compound & symmetry & case & method & remark & result \\
\hline
anti-CdI2-type Ti2O(11-20) surface & - & 8.9-Å-thick slab & PBE+U & doubtful: it includes the strain energy of another functional's geometry & surface energy 2.10 J/m² \\
orthorhombic intermetallic TiNbMo2 & #44 & - & PET-OMAD-S (machine-learned potential) & - & bulk modulus 183 GPa \\